Calculations on a Ti(Zr) center (11-fold site) in ω-Zr (#191) (11.1% Ti-doped) with PBEsol yield a density of states N(E) averaged over approximately EF ± 0.4 eV of 1.088 states/eV per atom.
Calculations on a S(As) center in Ga3As2Sb (#44) (10% S-doped) with PBEsol yield a unit cell dimension a of 4.146 angstrom, a lattice parameter b of 12.37 angstrom, a cell length c of 5.822 angstrom, a ⟨d⟩ from the doped site to its 4 NNs of 2.490 angstrom and a ΔV/V (per-atom volumes) of 0.469 %.
Calculations on a neutral Li(i) center in WNbS4 (#187) (relative to the pure elements, supercell of 24 atoms) with PET-MAD-S 1.6 (machine-learned potential) (remark: doubtful: it includes the strain energy of another functional's geometry) yield a formation energy of -1.91 eV.
With PBE, we obtain for the Bi4AsTe4I (010) surface (#12) (8.7 Å thick) an E_vac − E_CBM of 4.53 eV.
With PBE+D3(BJ), we obtain for a sheet of MoTe2 (#11) (2-layer) a cleaving energy of 0.62 J/m².
Experimentally, Al0.5In0.5N (alloy, wurtzite, P63mc) has an optical gap of 2.56 eV (film, sputtered on sapphire, degenerate n-type 10^20-10^21 cm-3, Burstein-Moss shifted). With PW91, we obtain for a Fe(Al) center in AlInN2 (#156) (at a (0001) biaxial strain of +1.6% (ordered structure's axes), site fraction 1/9) a theoretical widest DOS gap near the Fermi level EF of 0.929 eV and a theoretical HOMO-LUMO energy gap ΔEHL of 0.929 eV.
With PW91, we obtain for the (101) surface of W2B (I4/mcm) (9.0 Å film) (remark: doubtful: it includes the strain energy of another functional's geometry) a specific surface energy of 3.24 J/m².
With PBE0@PBE, we obtain for a sheet of Bi3SbTe6 (#8) (2-layer) (remark: doubtful) an E_vac − E_CBM of 4.06 eV.
With SevenNet-0 (machine-learned potential), we obtain for Al2Sc2Bi3LaO12 (#81) a highest Γ-point phonon frequency of the simulation cell of 707.5 1/cm.
Experiment gives bulk PbSe (rocksalt, Fm-3m) a smallest direct gap of 0.29 eV (300 K). Calculations on the (110) face of clausthalite (PbSe) (17.5 Å thick) with HSE06@PBE yield a theoretical smallest valence-to-conduction band gap at the same k-point of 1.115 eV.
Calculations on a (0001) film of Ag (around 14 Å in thickness) with PBE yield a unit cell dimension a of 2.937 angstrom, a mean nearest-neighbor separation of 2.923 angstrom and a distance between the outermost atomic planes of 11.91 angstrom.
With r²SCAN+D3(BJ), we obtain for a sheet of Tl2O (#166) (thickness 1 layer) a mean nearest-neighbor separation of 2.534 angstrom, a distance between the outermost atomic planes of 3.055 angstrom and a unit cell dimension a of 3.501 angstrom.
With MS2, we obtain for the PtCoGeSi (100) surface (#4) (14.4 Å thick) an E_vac − EF of 4.76 eV.
Calculations on a N(O) center (site 1 of 4) in TaScO4 (#7) (12.5% N-doped) with PBE0 yield a theoretical HOMO-LUMO energy gap ΔEHL of 2.696 eV, a net magnetic moment of the simulation cell (spin only) of 1 μ_B and a largest local spin magnetic moment μ_spin of 0.650 μ_B.
As measured, Bi2Te3 (R-3m) has an electron affinity of 5.2 eV. Calculations on a sheet of Bi2Te3 (R-3m) (2 layers) with PBE+D3(BJ) yield an E_vac − E_CBM of 4.41 eV.
Experimentally, Al (Fm-3m) has a work function of 4.17 eV. Calculations on the hcp Al (10-10) surface (#194) (7.4 Å thick) with revPBE+D3(BJ) yield an E_vac − EF of 4.05 eV.
With MACE-MPA-0 (machine-learned potential), we obtain for the Na6SbBi (11-20) surface (#187) (8.1 Å thick) a specific surface energy of 0.33 J/m².
Calculations on TiSiCO6 (#3) with SevenNet-l3i5 (machine-learned potential) (remark: doubtful: the cell and its end members may not have kept one structure) yield a mixing energy relative to TiSi2O6 and TiC2O6 in the C222 structure of -7.784 meV atom⁻¹.
Calculations on a neutral Al vacancy (site 3 of 3) in TiAl3O6 (R3) (40-atom cell, from the pure elements) with SevenNet-0 (machine-learned potential) yield a formation energy of 0.30 eV.
With PW91, we obtain for an Ag(Pd) center in face-centered cubic Pd (6.25% Ag-doped) (remark: doubtful) a density of states N(E) averaged over approximately EF ± 0.4 eV of 1.481 states/eV per atom.
With PBE, we obtain for vanadium substituting for tungsten in Al4W (#87) (1 in every 5 substituted) a density of states N(E) averaged over approximately EF ± 0.4 eV of 0.496 states/eV per atom.
Calculations on Sn3PtSe7S (Cm) with r²SCAN (remark: doubtful: it includes the strain energy of another functional's geometry) yield a mixing energy relative to Sn3PtS8 and Sn3PtSe8 in the R-3m structure of 4.179 meV atom⁻¹.
Calculations on SnHfTe3S (#6) with PBE+D3(BJ) yield a density of states N(E) averaged over approximately EF ± 0.4 eV of 0.335 states/eV per atom.
With PBEsol, we obtain for the TiZrO4 (010) surface (#7) (9.9 Å thick) an E_vac − E_CBM of 3.97 eV.
Calculations on a sheet of Mo3Se2S4 (#1) (2-layer) with PBE+D3(BJ) yield a cleaving energy of 0.54 J/m².
With LDA, we obtain for the Ni2PtFe (110) surface (#47) (8.3 Å thick) a mean nearest-neighbor separation of 2.449 angstrom, an extent of the slab's atomic coordinates along the surface normal of 6.316 angstrom and a smallest interatomic separation of 2.404 angstrom.
In the lab, Sb2O5 (cubic) shows a formation enthalpy of -234.4 kcal/mol, or -1.452 eV/atom (298 K). With PBE, we obtain for Sb2O5 (#63) (remark: doubtful: it includes the strain energy of another functional's geometry) a formation enthalpy of -1.21 eV atom⁻¹.
Calculations on the Mo2As2O (0001) surface (#166) (12.6 Å thick) with PBEsol yield a density of states N(E) averaged over approximately EF ± 0.2 eV of 0.864 states/eV per atom.
Calculations on a sheet of InSe with PBE yield a valence band maximum below the vacuum level of 5.94 eV.
With PBEsol, we obtain for the hexagonal CoMnGe (11-20) surface (6.1 Å thick) a theoretical band gap Eg of 0.00 eV.
With LDA, we obtain for the AlScN2 (11-20) surface (#160) (8.1 Å thick) a valence band maximum below the vacuum level of 4.47 eV.
With HSE06@PBE, we obtain for the (010) surface of GeSi2 (Imm2) (5.9 Å film, hydrogen-capped) an E_vac − E_CBM of 3.06 eV.